beta-NaS [P6₃/mmc, No. 194], +1.5% biaxial strain in the (11-20) plane by SCAN -> computed band gap 1.6 eV
Pb3Se2Te [C2/m], +2% biaxial strain in the (001) plane by RPBE -> computed band gap 0.2 eV
Pb₃ZrTi₂O₉ [Cmmm, No. 65] by DFT (r2SCAN) -> computed band gap 2.5 eV
ordered Ga₀.₇₅Al₀.₂₅P [Pmm2, No. 25], +3.38% shear strain between [100] and [010] by GW (G₀W₀@PBE) -> computed band gap 2.0 eV
NaNbS₂ [P6₃/mmc, No. 194], -3.6% biaxial strain in the (10-10) plane by HSE06@PBE -> computed band gap 1.1 eV
ScGaO₃ [C2/m, No. 12] by HSEsol -> computed band gap 5.0 eV
ordered ZnS₀.₅Se₀.₅ [Cm, No. 8] by vdW-DF-cx -> computed band gap 1.8 eV
Cd2SeTe [P3m1], -3% uniaxial strain along [1-100] by TPSS -> computed band gap 0.4 eV